DFT results

Within HSE, bismuth on the tellurium site in Cu4TiTe4 (I-42m) (1 in 16) (remark: doubtful: a missing or small moment may come from starting with too little spin, or none) is found to have a computed widest DOS gap near the Fermi level EF of 0.944 eV, a computed E_LUMO − E_HOMO of 0.000 eV, a total magnetic moment per cell of 0.000 μB and a maximum spin magnetic moment on a single atom of 0.000 μB. A (001)-oriented surface of LaRh4In6 (I-42m) (14.9 Å film) was studied in BEEF-vdW (remark: doubtful: it includes the strain energy of another functional's geometry), where its specific surface energy equals 1.05 J/m^2. V4AuC2S (P-6m2) was studied in r²SCAN, where its D(E) averaged from about 0.4 eV below to about 0.4 eV above EF equals 0.633 states/eV per atom. Within r²SCAN, a neutral Se vacancy (site 1 of 2) in Y2Se3 (C2/m) (30-atom cell) (remark: doubtful: the moment doesn't fit the electron count, so bands are partly filled on this k-mesh) is found to have a total magnetic moment per cell of 1.015 μB and a maximum spin magnetic moment on a single atom of 0.073 μB. Within GGA-PBEsol, the (010) surface of MnAl2 (Fddd) (9.8 Å film) is found to have a work function of 4.75 eV. Within optPBE-vdW, a (110)-oriented surface of ZrAu2Al (Fm-3m) (7.0 Å film) is found to have a D(E) averaged from about 0.2 eV below to about 0.2 eV above EF of 0.768 states/eV per atom. Ru2P3N (Pm) was studied in OFR2, where its computed band gap Eg equals 0.00 eV. Within HSE, a (110)-oriented surface of V2In (I4/mmm) (4.5 Å film) is found to have a work function of 4.50 eV. A neutral phosphorus antisite on the sulfur site (site 3 of 3) in a sheet of AgP2VS6 (20-atom cell) was studied in TM (remark: not the ground state), where its D(E) averaged from about 0.4 eV below to about 0.4 eV above EF equals 0.307 states/eV per atom, its spin polarisation in the vicinity of the Fermi level equals 34.78 %, its total magnetic moment per cell equals 3 μB and its maximum spin magnetic moment on a single atom equals 1.432 μB. Within r²SCAN+SOC, a (100)-oriented surface of CaAu2Zn5 (Immm) (9.5 Å film) is found to have a D(E) averaged from about 0.2 eV below to about 0.2 eV above EF of 0.406 states/eV per atom. Gold on the phosphorus site in CuPN2 (I-42d) (1 in 8) was studied in r²SCAN (remark: doubtful), where its ΔE_sub equals 6.63 eV. GaAl2P2Sb (I-4m2) was studied in GGA-PBEsol, where its second-order elastic constant C33 equals 110.5 GPa, its second-order elastic constant C44 equals 48.22 GPa, its ν (Hill average) equals 0.269, its theoretical Vickers hardness (Hv, empirical model) equals 5.950 GPa, its isotropic aggregate VP equals 5.807 km s⁻¹ and its vt (polycrystal) equals 3.263 km s⁻¹. Within GGA-PBEsol, a neutral niobium vacancy (next to 2 Ge and 12 Nb) in Nb8Ge (Fmmm) (36-atom cell, Ge-rich) is found to have a formation energy E_f of 2.22 eV. The (110) surface of TiCu2Al (Fm-3m) (8.4 Å film) was studied in GGA-PBEsol, where its specific surface energy equals 2.00 J/m^2. Within r²SCAN+SOC, a (11-20)-oriented surface of Nb4AlC2P (P-6m2) (7.9 Å film) is found to have a work function of 3.70 eV. Within HSE, a (101)-oriented surface of CoIn2 (I4/mcm) (6.3 Å film) (remark: doubtful) is found to have a work function of 4.02 eV. Co2NiPd5 (P2/m) was studied in EAM (force field), where its V/N equals 13.6 Å³ per atom. Co2Pd3Ni (P3m1) was studied in EAM (force field), where its second-order elastic constant C44 equals 46.02 GPa, its ν (Hill average) equals 0.358, its isotropic aggregate VP equals 4.859 km s⁻¹, its vt (polycrystal) equals 2.286 km s⁻¹ and its Debye temperature from elastic wave velocities equals 324.4 K. Within HSE, Cd substituting for In in RaIn2P2 (P63/mmc) (1 in 12) (remark: doubtful) is found to have a total magnetic moment per cell of 0.500 μB and a maximum spin magnetic moment on a single atom of 0.080 μB. Ag substituting for Ni in Ni2As (Fm-3m) (1 in 16) was studied in mBEEF (remark: doubtful: it includes the strain energy of another functional's geometry), where its ΔE_sub equals 1.43 eV. A sheet of Ge2SeTe was studied in HSE (remark: doubtful), where its electron affinity (EA) equals 3.39 eV. PbClI (P4/nmm) was studied in HSE, where its computed band gap Eg equals 3.43 eV. Within r²SCAN, a (11-20)-oriented surface of HfTiNbN3 (P3m1) (9.3 Å film) is found to have a specific surface energy of 2.54 J/m^2. Within DFT-LDA, SrCaB4C4 (I422) is found to have a CBM effective mass of 0.82 m_e. HfZrTa4 (F-43m) was studied in r²SCAN, where its D(E) averaged from about 0.4 eV below to about 0.4 eV above EF equals 1.871 states/eV per atom. Within HSE, a (100)-oriented surface of α-Na2UO4 (14.2 Å film) is found to have a specific surface energy of 0.53 J/m^2. A nanosheet of TiMoSeTe3 (C2/m) (2 layers) was studied in r²SCAN+rVV10, where its work function equals 5.43 eV. Silicon on the germanium site in Fe6AlGe (P4/mmm) (1 in 4) was studied in r²SCAN, where its unit-cell parameter a equals 3.638 Å, its cell parameter along the c axis equals 7.292 Å, its average bond length at the dopant site (12 nearest neighbors) equals 2.551 Å and its change in cell volume per atom equals -0.729 %. A (110)-oriented surface of MgCN2 (I-42d) (12.6 Å film) was studied in MS1 (remark: doubtful: it includes the strain energy of another functional's geometry), where its specific surface energy equals 0.41 J/m^2. Within r²SCAN, a (110)-oriented surface of MoAs2 (C2/m) (12.1 Å film) is found to have a specific surface energy of 1.12 J/m^2. A neutral aluminum vacancy (next to 4 As) in Ga3Al2PAs4 (P1) (30-atom cell) was studied in r²SCAN+rVV10 (remark: doubtful: the moment doesn't fit the electron count, so bands are partly filled on this k-mesh), where its total magnetic moment per cell equals 1.123 μB and its maximum spin magnetic moment on a single atom equals 0.174 μB. Within GGA-PBEsol, a (100)-oriented surface of RhPt2Zn (I4/mmm) (3.8 Å film) is found to have a magnetic moment per atom of 0.00 μB/atom.